Q: What does DFT (PBEsol) give for Hg2AsI (P3m1)?
A: The theoretical density is 8.621 g/cm^3, the ⟨d_NN⟩ is 2.795 Å, the length of lattice vector a is 4.176 Å, the unit-cell edge length c is 7.688 Å and the mean first-shell distance at the I site is 2.873 Å.

In experiments on unstrained MgO (rock salt, Fm-3m), the density is 3.584 g/cm³ (298 K, X-ray density).
Task: estimate the DFT (PBE) result for MgO (Fm-3m) (+1.2% biaxial strain in the (001) plane).
Answer: theoretical density 3.439 g/cm^3, ⟨d_NN⟩ 2.107 Å, shortest bond length from O to its first coordination sphere 2.107 Å, d_max from O to its first coordination shell 2.149 Å and lattice strain Δd/d_0 of the (001) planes -0.767 %

Task: estimate the PBE+D3(BJ) result for Al4Te2SeS (P3m1).
Answer: theoretical density 3.699 g/cm^3, ⟨d_NN⟩ 2.518 Å, length of lattice vector a 3.856 Å, unit-cell edge length c 16.53 Å and average Al-site bond length (4 nearest neighbors) 2.540 Å

Q: What does r2SCAN meta-GGA give for Ga6NP2As3 (P3m1)?
A: The theoretical density is 4.984 g/cm^3, the ⟨d_NN⟩ is 2.294 Å, the length of lattice vector a is 3.830 Å, the unit-cell edge length c is 18.86 Å and the mean first-shell distance at the Ga site is 2.345 Å.

Task: estimate the DFT (PBE) result for WAl3 (I4/mmm).
Answer: theoretical density 7.200 g/cm^3, ⟨d_NN⟩ 2.715 Å, length of lattice vector a 3.840 Å, unit-cell edge length c 8.282 Å and average Al-site bond length (12 nearest neighbors) 2.788 Å

Q: What does DFT (PBE) give for BVSi2 (R3m)?
A: The theoretical density is 3.902 g/cm^3, the ⟨d_NN⟩ is 2.232 Å, the length of lattice vector a is 3.016 Å, the unit-cell edge length c is 19.11 Å and the mean first-shell distance at the Si site is 2.264 Å.

Task: estimate the DFT (PBEsol) result for BaGeCO (R3m).
Answer: theoretical density 5.033 g/cm^3, ⟨d_NN⟩ 2.146 Å, length of lattice vector a 3.680 Å, unit-cell edge length c 20.08 Å and average Ba-site bond length (4 nearest neighbors) 2.656 Å

Q: What does DFT (PBEsol) give for CSi5 (P3m1)?
A: The theoretical density is 2.546 g/cm^3, the ⟨d_NN⟩ is 2.125 Å, the length of lattice vector a is 3.571 Å, the unit-cell edge length c is 9.004 Å and the average C-site bond length (4 nearest neighbors) is 2.076 Å.

Task: estimate the DFT (PBE) result for TiZr2 (P63/mmc).
Answer: theoretical density 5.858 g/cm^3, ⟨d_NN⟩ 2.941 Å, length of lattice vector a 5.706 Å, unit-cell edge length c 9.262 Å and average Zr-site bond length (6 nearest neighbors) 2.869 Å

Experiment gives ScBi (Fm-3m) a = 5.954 Å (NaCl type, X-ray diffraction).
Task: estimate the DFT (PBE) result for rock-salt ScBi (Fm-3m).
Answer: theoretical density 7.688 g/cm^3, ⟨d_NN⟩ 3.016 Å, length of lattice vector a 6.031 Å and average Bi-site bond length (6 nearest neighbors) 3.016 Å

Task: estimate the r2SCAN meta-GGA result for Ti3Mo3Al2C4 (P-3m1).
Answer: theoretical density 5.996 g/cm^3, ⟨d_NN⟩ 2.221 Å, length of lattice vector a 3.026 Å, unit-cell edge length c 18.64 Å and mean first-shell distance at the Mo site 2.155 Å

Q: What does DFT (PBEsol) give for CaCdZnO3 (P3m1)?
A: The theoretical density is 4.873 g/cm^3, the ⟨d_NN⟩ is 2.084 Å, the length of lattice vector a is 3.519 Å, the unit-cell edge length c is 16.89 Å and the average Ca-site bond length (4 nearest neighbors) is 2.197 Å.